Simulation summary

PBE run on TiCrC2 (#166), (11-20) surface plane, 4.4 Å film (remark: doubtful) finished: workfunction = 4.01 eV
PBE run on TaSn2Se6, sheet finished: workfunction = 5.17 eV
r2SCAN run on Th3B2C3 (#10), (110) surface plane, 7.8 Å film finished: workfunction = 2.65 eV
r2SCAN run on BaPbSO6 (#216), (110) surface plane, 8.8 Å film (remark: doubtful: the cell's symmetry or starting geometry may have kept it from a lower structure) finished: workfunction = 5.91 eV